Compound & Case & Method & Remark & Bader charge of the reacting O atom at the transition state [e] & Bader charge of the reacting Ru atom at the transition state [e] & Bader charge of the reacting C atom at the transition state [e] \\
\hline
a-SiO2 (4.1 OH/nm²) & reaction Ru(acac)2(CO)2 → Ru(acac)2(CO)* + CO (Ru(acac)2(CO)2 = bis(acetylacetonato)dicarbonylruthenium) at a full inhibitor layer of (dimethylamino)trimethylsilane (bound by SiMe3(NMe2) + H* → SiC3H9* + C2H7N; 2.8 per nm²), less one molecule per cell,, supercell area of 1.45 nm² & r2SCAN+rVV10 & an unconfirmed saddle; one patch of a glass that a learned potential made; the slab has a lower form & -1.47 & 1.41 & 1.18 \\